First-principles data

GLLB-SC predicts that SnSi2C3 [Cmc21] has an electron effective mass of 0.37 mₑ.